crystal  case  theory  remark  result
pristine (100) surface of TiN  Mo(CO)6 adsorbed on a full inhibitor layer of butanoic acid (bound by nPrCOOH → C4H7O2* + ½ H2; 5.6 per nm²), lateral cell area 1.78 nm², under 10 Pa of gas  transition-state theory on rev-vdW-DF2//r2SCAN+rVV10  not checked against measurements; with estimated vibrations  log10 θ<sub>mol</sub>,eq (fractional, non-reactive) at 250 °C -9.8
clean Cu(111)  RuO4 adsorbed on a full inhibitor layer of octylphosphonic acid (bound by OctPO3H2 → PC8H18O3* + ½ H2; 5.4 per nm²), less one molecule per cell,, lateral cell area 1.48 nm², under 10 Pa of gas  transition-state theory on rev-vdW-DF2//r2SCAN+rVV10  not checked against measurements; it binds more strongly between the inhibitors; the reference layer relaxed to a lower form; with estimated vibrations  log10 θ<sub>mol</sub>,eq (fractional, non-reactive) at 250 °C -7.9
clean Mo(110)  AlCl3 adsorbed on a full inhibitor layer of butanethiol (bound by BuSH → C4H9S* + ½ H2; 5.9 per nm²), lateral cell area 1.54 nm², under 10 Pa of gas  transition-state theory on optB88-vdW//r2SCAN+rVV10  not checked against measurements; with estimated vibrations  log10 θ<sub>mol</sub>,eq (fractional, non-reactive) at 250 °C -7.5
pristine amorphous HfO<sub>2</sub>  tricarbonyl(trimethylenemethane)ruthenium adsorbed, lateral cell area 1.19 nm², under 10 Pa of gas  transition-state theory on r2SCAN+rVV10  one patch of a glass that a learned potential made; the adsorbed molecule has a nearly broken bond  log10 θ<sub>mol</sub>,eq (fractional, non-reactive) at 250 °C -3.0
amorphous Al<sub>2</sub>O<sub>3</sub> with 7.2 × 10¹⁴ F atoms/cm²  tricarbonyl(2,3-dimethylbutadiene)ruthenium adsorbed, lateral cell area 1.11 nm², under 10 Pa of gas  transition-state theory on rev-vdW-DF2//r2SCAN+rVV10  not checked against measurements; one patch of a glass that a learned potential made; the slab has a lower form  log10 θ<sub>mol</sub>,eq (fractional, non-reactive) at 250 °C -5.2
amorphous MoO3 with 4.1 OH per nm² (a model of molybdenum's native oxide)  MoO2Cl2 adsorbed on a full inhibitor layer of ethanol (bound by EtOH + OH* → C2H5O* + H2O; 3.4 per nm²), less one molecule per cell,, 1.46 nm² cell, gas at 10 Pa  transition-state theory on r2SCAN+rVV10  not checked against measurements; one patch of a glass that a learned potential made; with estimated vibrations  log10 θ<sub>mol</sub>,eq (fractional, non-reactive) at 400 °C -7.7
OH-functionalized 4H-SiC(0001) with one group on each top-layer Si atom  tetrakis(ethylmethylamido)hafnium adsorbed, lateral cell area 1.80 nm², under 10 Pa of gas  transition-state theory on HSE06-D3(BJ)//r2SCAN+rVV10  not checked against measurements; on the hexagonally stacked one of this polytype's two terraces  log10 θ<sub>mol</sub>,eq (fractional, non-reactive) at 250 °C -8.6
clean Rh(111)  bis(ethylcyclopentadienyl)ruthenium adsorbed on a full inhibitor layer of (dimethylamino)trimethylsilane (bound by SiMe3(NMe2) → SiC5H14N* + ½ H2; 2.0 per nm²), less one molecule per cell,, lateral cell area 0.99 nm², under 10 Pa of gas  transition-state theory on r2SCAN+rVV10  not checked against measurements; crowded by its periodic images; r2SCAN+rVV10's magnetism here may be an artefact; with estimated vibrations  log10 θ<sub>mol</sub>,eq (fractional, non-reactive) at 250 °C -3.6
disordered RuO<sub>2</sub> on Ru(0001) with an OH density of 3.8 nm⁻² (ruthenium native-oxide model)  bis(ethylcyclopentadienyl)ruthenium adsorbed on a full inhibitor layer of butylphosphonic acid (bound by BuPO3H2 + OH* → PC4H10O3* + H2O; 3.8 per nm²), lateral cell area 1.57 nm², under 10 Pa of gas  transition-state theory on rev-vdW-DF2//r2SCAN+rVV10  not checked against measurements; its electronic state is in doubt; one patch of a glass that a learned potential made; with estimated vibrations  log10 θ<sub>mol</sub>,eq (fractional, non-reactive) at 250 °C -8.0
clean Ru(0001)  (1-ethyl-1,4-cyclohexadiene)(ethylbenzene)ruthenium adsorbed on a full inhibitor layer of (dimethylamino)trimethylsilane (bound by SiMe3(NMe2) → SiC5H14N* + ½ H2; 1.9 per nm²), lateral cell area 1.57 nm², under 10 Pa of gas  transition-state theory on rev-vdW-DF2//r2SCAN+rVV10  not checked against measurements; with estimated vibrations  log10 θ<sub>mol</sub>,eq (fractional, non-reactive) at 250 °C -9.7
OH-terminated amorphous SiO<sub>2</sub> (4.1 OH nm⁻²)  MoO2Cl2 adsorbed on a full inhibitor layer of benzoic acid (bound by PhCOOH + OH* → C7H5O2* + H2O; 3.4 per nm²), lateral cell area 1.45 nm², under 10 Pa of gas  transition-state theory on r2SCAN+rVV10  not checked against measurements; one patch of a glass that a learned potential made; the slab has a lower form; with estimated vibrations  log10 θ<sub>mol</sub>,eq (fractional, non-reactive) at 400 °C -9.7
clean Pt(111)  bis(2,4-dimethylpentadienyl)ruthenium adsorbed, lateral cell area 1.07 nm², under 10 Pa of gas  transition-state theory on r2SCAN+rVV10  its electronic state is in doubt; the adsorbed molecule has a nearly broken bond  log10 θ<sub>mol</sub>,eq (fractional, non-reactive) at 250 °C 0.0
pristine (110) surface of NiAl  (cyclopentadienyl)tris(dimethylamido)hafnium adsorbed, lateral cell area 0.92 nm², under 10 Pa of gas  transition-state theory on rev-vdW-DF2//r2SCAN+rVV10  not checked against measurements; crowded by its periodic images  log10 θ<sub>mol</sub>,eq (fractional, non-reactive) at 250 °C -8.7
OH- and H-passivated Si(100)-(2×1) with one of each on every dimer and the OH groups lined up on a single side of the row  MoOCl4 adsorbed, lateral cell area 1.18 nm², under 10 Pa of gas  transition-state theory on r2SCAN+rVV10  not checked against measurements; an electron probably moves on adsorption  log10 θ<sub>mol</sub>,eq (fractional, non-reactive) at 250 °C -1.3
clean W(110)  tetrakis(dimethylamido)hafnium adsorbed on a full inhibitor layer of imidazole (bound by imidazole → C3H3N2* + ½ H2; 6.1 per nm²), lateral cell area 1.48 nm², under 10 Pa of gas  transition-state theory on r2SCAN+rVV10  not checked against measurements; with estimated vibrations  log10 θ<sub>mol</sub>,eq (fractional, non-reactive) at 250 °C -8.9
amorphous TiO2 with 4.1 OH per nm², carrying the product of Mo(C6H6)2 → Mo(C6H6)* + C6H6  H2 adsorbed, 1.46 nm² cell, gas at 10 Pa  transition-state theory on rev-vdW-DF2//r2SCAN+rVV10  not checked against measurements; one patch of a glass that a learned potential made; the precursor's own reaction is doubtful  log10 θ<sub>mol</sub>,eq (fractional, non-reactive) at 250 °C -5.4
bare Si0.5Ge0.5(100), with buckled dimers (p(2×2))  Si3H8 adsorbed, 1.22 nm² cell, gas at 10 Pa  transition-state theory on r2SCAN+rVV10  not checked against measurements; one random arrangement of the alloy  log10 θ<sub>mol</sub>,eq (fractional, non-reactive) at 250 °C -6.0
bare (001) face of TiSi<sub>2</sub> in the C54 structure (Strukturbericht notation)  tris(acetylacetonato)ruthenium adsorbed, lateral cell area 1.57 nm², under 10 Pa of gas  transition-state theory on r2SCAN+rVV10  not checked against measurements; crowded by its periodic images; the adsorbed molecule has a nearly broken bond; the slab has a lower form  log10 θ<sub>mol</sub>,eq (fractional, non-reactive) at 250 °C 0.0
w-CoO(0001) with a bridging OH density of 5.7 × 10¹⁴ cm⁻² (Co native oxide model)  H2 adsorbed on a full inhibitor layer of 3-hexyne (bound by hexyne + H* → C6H11*; 2.8 per nm²), lateral cell area 1.40 nm², under 10 Pa of gas  transition-state theory on HSE06-D3(BJ)//r2SCAN+rVV10  r2SCAN+rVV10 missed its lab check on layers' densities and losses  log10 θ<sub>mol</sub>,eq (fractional, non-reactive) at 250 °C -6.2
hydroxylated rutile SnO<sub>2</sub>(110), with 4.7 terminal OH and 4.7 bridging OH per nm²  bis(ethylcyclopentadienyl)ruthenium adsorbed, lateral cell area 1.29 nm², under 10 Pa of gas  transition-state theory on r2SCAN+rVV10  not checked against measurements; an electron probably moves on adsorption; sensitive to the slab's thickness  log10 θ<sub>mol</sub>,eq (fractional, non-reactive) at 250 °C -5.6
a-WO<sub>3</sub> with 4.1 OH/nm² (W native oxide model)  tricarbonyl(trimethylenemethane)ruthenium adsorbed on a full inhibitor layer of 3-hexyne (bound by hexyne + H* → C6H11*; 2.7 per nm²), less one molecule per cell,, lateral cell area 1.46 nm², under 10 Pa of gas  transition-state theory on optB88-vdW//r2SCAN+rVV10  not checked against measurements; one patch of a glass that a learned potential made; with estimated vibrations  log10 θ<sub>mol</sub>,eq (fractional, non-reactive) at 250 °C -5.8
clean Co(0001)  MoCl5 adsorbed on a full inhibitor layer of trimethoxy(propyl)silane (bound by Si(nPr)(OMe)3 → SiC6H15O3* + ½ H2; 1.4 per nm²), less one molecule per cell,, lateral cell area 1.47 nm², under 10 Pa of gas  transition-state theory on rev-vdW-DF2//r2SCAN+rVV10  not checked against measurements; its electronic state is in doubt; with estimated vibrations  log10 θ<sub>mol</sub>,eq (fractional, non-reactive) at 400 °C 0.0
uncovered cubic TaN(100) in a distorted form  butanethiol adsorbed, lateral cell area 1.54 nm², under 10 Pa of gas  transition-state theory on r2SCAN+rVV10  not checked against measurements; a structure isn't fully relaxed; the ideal slab's distortion is peculiar to this cell  log10 θ<sub>mol</sub>,eq (fractional, non-reactive) at 250 °C -1.1
hydroxylated monoclinic ZrO2(-111), with 4.5 bridging OH per nm², carrying the product of Ru(C6H6)(chd) → Ru(C6H6)* + chd  H2 adsorbed, lateral cell area 1.33 nm², under 10 Pa of gas  transition-state theory on optB88-vdW//r2SCAN+rVV10  not checked against measurements  log10 θ<sub>mol</sub>,eq (fractional, non-reactive) at 250 °C -8.2
OH-terminated amorphous InGaZnO<sub>4</sub> (6.9 OH nm⁻²)  MoF6 adsorbed, lateral cell area 1.16 nm², under 10 Pa of gas  transition-state theory on HSE06-D3(BJ)//r2SCAN+rVV10  not checked against measurements; a lower, reacted state exists; includes a rearrangement of the surface; one patch of a glass that a learned potential made; the slab has a lower form  log10 θ<sub>mol</sub>,eq (fractional, non-reactive) at 250 °C 0.0